Q: What does r²SCAN give for Nb$_{5}$Al$_{3}$ (#140)?
A: The bulk modulus B$_{0}$ is 164 GPa.

Task: estimate the r2SCAN+rVV10 result for CaScBi (#139).
Answer: rigidity modulus 32 GPa and Young's modulus (Y) 78 GPa